1. ferroelectric LiNbO3 [R3c], Sc on Nb's site: r2SCAN (remark: this charge state isn't settled) Bader charge of the Sc atom in charge state +4 2.10 e, Bader charge of the Sc atom in charge state +2 2.10 e, Bader charge of the Sc atom in charge state +1 2.08 e, Bader charge of the Sc atom in charge state -2 2.11 e